Calculated properties

At the LDA level, the (001) surface of CaMgSi in Pnma (4.1 Å film) shows a CBM depth below vacuum of 2.42 eV.
At the r²SCAN+rVV10 level, TaMoSe4 in Cm shows a lattice constant a of 12.95 angstrom, a lattice constant b of 3.388 angstrom and a c-axis length of 5.880 angstrom.
According to PET-MAD-S 1.6 (machine-learned potential), BeZnSe2 in I-42d has a mean atomic volume of 19.7 A^3/atom.
At the PBEsol level, the (001) face of Ti3Nb2N5 in Immm (thickness t = 15.2 Å) shows a nearest-neighbor distance averaged over all atoms of 2.083 angstrom, a slab thickness d between the centres of the outermost atoms of 13.59 angstrom and a minimum distance between any two atoms of 2.042 angstrom.
According to HSE06@PBE, Hg3O2Cl2 in P21/c has a calculated min. direct gap of 1.260 eV.
At the PBE+D3(BJ) level, a nanosheet of WMoS3Se in Cm (N = 2 layers) shows a calculated min. direct gap of 1.327 eV.
At the MACE-MPA-0 (machine-learned potential) level, the neutral point defect As(i) in ordered InSb0.75As0.25 in P-43m (32-atom cell, chemical potentials of the pure elements) shows an energy of formation of 1.43 eV.
As measured, BN (cubic, F-43m) has an electron affinity of -0.3 eV. At the HSE06@PBE level, a nanosheet of BN in Fmm2 (N = 3 layers) shows a CBM depth below vacuum of 1.39 eV.
At the PBE+D3(BJ) level, the point defect P(Ge) (next to 3 Ge and 1 Sn) in ordered Sn0.25Ge0.75 in P63mc (substitution level 1/24) (remark: doubtful: it includes the strain energy of another functional's geometry) shows a substitution energy of 0.50 eV.
At the BLYP level, a sheet of In4BrCl3 (remark: doubtful) shows an IP of 5.00 eV.
At the PBE+D3(BJ) level, Ga3AlIn2N6 in P31m shows a mean atomic volume of 12.6 A^3/atom.
According to r2SCAN, the point defect In(Ge) (4-fold site) in ordered Sn1.5Ge1.5N4 in R-3m (substitution level 1/6) has a calculated energy separation between the highest filled and lowest empty states of 0.000 eV.
According to PBE, the (001) face of monoclinic Ga2O3 (thickness t = 5.7 Å) has a surface energy γ of 0.66 J m-2.
According to SevenNet-l3i5 (machine-learned potential), the point defect Cl(O) (3-fold site) in MgPbSn2O6 in R3 (substitution level 1/18) has a substitution energy of 2.22 eV.
At the PBEsol level, the (110) surface of NbCo2Al in P4/mmm (7.8 Å film) shows a work function of 4.52 eV.
At the PBEsol level, the (010) face of NiAl3 in C2/m (thickness t = 5.6 Å) shows a nearest-neighbor distance averaged over all atoms of 2.520 angstrom, a slab thickness d between the centres of the outermost atoms of 4.399 angstrom and a minimum distance between any two atoms of 2.417 angstrom.
According to LDA, the (11-20) face of LiIr in P-6m2 (thickness t = 7.9 Å) has a work function of 3.51 eV.
According to revTPSS, a nanosheet of BiSc3Se2Te3S (remark: doubtful) has a CBM depth below vacuum of 5.03 eV.
At the PBEsol level, SiGeO4 in C2221 shows a formation energy from the elements of -2.24 eV per atom.
According to LDA, the neutral point defect Va(P) (next to 4 Al) in InGaAl4P6 in C222 (supercell size: 24 atoms) has a calculated largest energy gap near the Fermi level of 0.720 eV and a calculated energy separation between the highest filled and lowest empty states of 0.000 eV.
Measurements on bulk SnSe2 (CdI2 type (C6), P-3m1) find a smallest direct gap of 1.62 eV (direct transition, optical absorption). At the HSE06@PBE level, a nanosheet of 4H-SnSe2 (layer count 1) shows a calculated min. direct gap of 1.766 eV.
Experimentally, TiO2 (anatase, I41/amd) has a mean surface energy of 0.74 J/m² (anhydrous surface). According to optB88-vdW, the (100) face of anatase TiO2 (thickness t = 5.7 Å) has a surface energy γ of 0.95 J m-2.
At the PBEsol level, the (110) face of NbAs in I41md (thickness t = 6.1 Å) shows a work function of 3.89 eV.
According to PET-OMAD-S (machine-learned potential), the (010) face of SnSi3CGe3 in Cm (thickness t = 11.4 Å) has a surface energy γ of 1.07 J m-2.